Pb6Se5Te in C2/m, (010) surface, 19.6 Å film / PBEsol / electron affinity (EA): 4.28 eV
Ga6N2PAs3 in P1, neutral Ga vacancy (site 5 of 6), 24-atom cell / HSE12 / electronic DOS in a window of about ±0.4 eV centered on the Fermi energy: 0.148 states/eV per atom
Ca2RhAl3 in P63/mmc, (10-10) surface, 4.8 Å film / HSE12s / vacuum work function: 2.95 eV
Pd-Cd-Bi compound Pd$_{4}$Cd$_{4}$Bi in C2/m, #12 / HSE06 / electronic DOS in a window of about ±0.4 eV centered on the Fermi energy: 0.297 states/eV per atom